formula, symmetry, theory, result
NaBaPdH3, P63/mmc, r2SCAN meta-GGA, nearest neighbours (Pd–H) 1.73 Å; nearest neighbours (Na–H) 2.33 Å; nearest neighbours (Ba–Pd) 3.03 Å
ZrIr4Sn6, I-42m, r2SCAN meta-GGA, formation energy -0.31 eV/atom
BaPd3Sn2, P6mm, r2SCAN meta-GGA, elastic constant (C11) 105 GPa; elastic constant (C12) 59.8 GPa; elastic constant (C13) 78.9 GPa; elastic constant (C33) 149 GPa; elastic constant (C44) 34.0 GPa
Ba5Cu2In, I4/mcm, r2SCAN meta-GGA, absorption of a small sphere in water (400 to 700 nm) 38 μm²/μm³; absorption of a small sphere in water (700 to 1350 nm) 7.0 μm²/μm³
HfCo4As2, P42/mnm, r2SCAN meta-GGA, nearest neighbours (Co–As) 2.33 Å; nearest neighbours (Hf–As) 2.83 Å
RbVOF4, P21/c, r2SCAN meta-GGA, distance to the next valence band 0.00 eV
Ca2Rh2Zn, C2/c, r2SCAN meta-GGA, resistivity times mean free path along worst axis 29.8 ×10⁻¹⁶ Ω m²
MgHfZn17, R3m, r2SCAN meta-GGA, volume 14.9 Å³/atom
LaSb3, Pm-3m, r²SCAN+rVV10, mean Bader basin volume (La) 22.2 Å³; mean Bader basin volume (Sb) 29.7 Å³
Tl2TiBr6, Fm-3m, HSE06 hybrid DFT, computed least direct gap 2.47 eV; computed band gap with spin-orbit coupling 2.34 eV; computed least direct gap with spin-orbit coupling 2.34 eV
Mn6O7F5, P1, r²SCAN+U, energy above hull 44 meV/atom; density 4.56 g/cm³
LiBaAgGeS4, I-4, r2SCAN meta-GGA, formation energy -1.20 eV/atom